DFT results

Calculations on InSn2Bi (space group P4/mmm) with r²SCAN+rVV10 (remark: metallic, and in good metals electrons carry most of the heat) yield a B/G ratio of 7.69, a longitudinal sound velocity of 2.69 km/s, a transverse sound velocity of 0.90 km/s, an average sound speed v_avg of 1.02 km/s, a Debye temperature of 100 K and a κ_min of 0.27 W/m-K.
With DFT-r2SCAN, we obtain for La₃Rh₄Ga₂Si₂ (space group Immm, #71) a Rh–Si nearest-neighbor distance of 2.40 Å, a Rh–Ga nearest-neighbor distance of 2.54 Å, a La–Rh nearest-neighbor distance of 3.09 Å and a La–Ga nearest-neighbor distance of 3.21 Å.
Calculations on MnF₃ (space group P321, #150) with DFT-HSE06 yield a largest magnitude of the magnetisation integrated over one Mn-centred atomic sphere of 3.33 Bohr magnetons. In the lab, MnF3 (monoclinic, C2/c) shows an ordered moment of 4 μB (for Mn, 4.2 K).
Calculations on Sc₃Pd₄Al₂ (space group P3̄m1, #164) with DFT-r2SCAN (remark: metallic, and in good metals electrons carry most of the heat) yield a B/G ratio of 3.16, a longitudinal sound velocity of 4.96 km/s, a transverse sound velocity of 2.34 km/s, an average sound speed v_avg of 2.63 km/s, a Debye temperature of 307 K and a κ_min of 0.82 W/m-K.
Calculations on BaV₂O₂F₈ (space group P1̄, #2) with r²SCAN + SOC yield a r²SCAN bandgap including SOC of 3.63 eV.
With DFT-r2SCAN, we obtain for Er2NiSn6 (space group Cmmm) a Fermi-level DOS projected onto Er 5d orbitals (per eV per Er atom) of 0.44, a Fermi-level DOS projected onto Ni 3d orbitals (per eV per Ni atom) of 0.24, a Fermi-level DOS projected onto Sn 5s orbitals (per eV per Sn atom) of 0.032 and a Fermi-level DOS projected onto Sn 5p orbitals (per eV per Sn atom) of 0.23.
Calculations on Cs₄RbCd₃F₁₂ (space group Im3̄m, #229) with DFT-r2SCAN yield a Fermi-level DOS projected onto Cd 4d orbitals (per eV per Cd atom) of 0.33 and a Fermi-level DOS projected onto F 2p orbitals (per eV per F atom) of 0.30.
With DFT-r2SCAN, we obtain for LaY₃Pd₄ (space group Pm, #6) a C46 of 3.0 GPa.
Calculations on Ba₂InAsO (space group P2₁/m, #11) with r²SCAN+rVV10 yield a Vzz at the In nucleus of -11.1 ×10²¹ V/m², an EFG asymmetry parameter η at the In site of 0.44, an In quadrupolar coupling constant CQ (absolute value) of 207 MHz, a frequency of the uppermost In NQR line of 34.0 MHz, a Vzz at the As nucleus of -11.0 ×10²¹ V/m² and an EFG asymmetry parameter η at the As site of 0.48.
With DFT-r2SCAN, we obtain for Ti4InC2S (space group P-6m2) an imaginary part of the dielectric constant due to interband transitions at 3 eV of 12 and an imaginary part of the dielectric constant due to interband transitions at 5 eV of 11.
Calculations on HfNiGa (space group P6̄2m, #189) with DFT-r2SCAN yield an imaginary part of the dielectric constant due to interband transitions at 0.5 eV of 4.2, an imaginary part of the dielectric constant due to interband transitions at 0.75 eV of 18, an imaginary part of the dielectric constant due to interband transitions at 1 eV of 28, an imaginary part of the dielectric constant due to interband transitions at 1.25 eV of 24, an imaginary part of the dielectric constant due to interband transitions at 1.5 eV of 27 and an imaginary part of the dielectric constant due to interband transitions at 2 eV of 26.
Calculations on Y₄Mg₃Ag (space group P4/mmm, #123) with DFT-r2SCAN yield a net magnetic moment μ of 0.09 μ_B/atom.